In impurity diffusion in bulk bcc-Mo | PBEsol (remark: the same calculation in r2SCAN missed its lab check) | energy of the substitutional In above the most stable state of In there 0.00 eV | energy of the pair of substitutional In and a vacancy on Mo sites above the most stable state of In there 2.42 eV